BaInGaO4 (#74) / DFT (PBEsol) (remark: doubtful: the cell and its end members may not have kept one structure) / mixing energy relative to BaIn2O4 and BaGa2O4 in the Fd-3m structure: -0.409 meV per atom